compound  space group  functional  calculated bandgap energy [eV]
Ti4Ta4Nb3  C2/m, no. 12  r2SCAN  0.00
HfCo2Si2  I4/mmm  r2SCAN  0.00
Li3MnFe2(BO3)3  P1, no. 1  r²SCAN+U  2.92
BaSiSe3  P2_1/c, no. 14  HSE06  3.21
SrEuCd2Sn2  P3m1, no. 156  HSE06  0.00
Y3In3UTe8  R-3m, no. 166  r²SCAN+rVV10  0.17
PaRuRh2H  P4/mmm, no. 123  HSE06  0.00
Ba2CaMoO6  Fm-3m, no. 225  HSE06  3.46
Ba3InSb2O9  P-3m1, no. 164  r2SCAN  0.00
MoCo2Ni  I4/mmm, no. 139  r2SCAN  0.00
Ba2Pd3AgSb4  P-4m2, no. 115  r²SCAN+rVV10  0.00
NiS2O6  R3, no. 146  HSE06  4.87